Simulation summary

r²SCAN ΔSCF on r²SCAN+rVV10 geometries run on bare Ir(111) surface, surface Ir atom (bonded to 9 Ir, and to W of the adsorbate; level with the adsorbate-free surface's top heavy atom) beside intact adsorbed WCl5, surface coverage 0.98 nm⁻² (remark: its lab check passed, but had no case like this) finished: Ir 4f7/2 BE (vs. E_F, one-point calibration to experiment) = 60.71 eV, ΔBE(Ir 4f7/2) vs. the substrate peak = -0.10 eV, initial-state contribution to the substrate-referenced iridium 4f7/2 binding-energy shift = -0.46 eV, Ir 4f7/2 final-state shift vs. the substrate line = 0.36 eV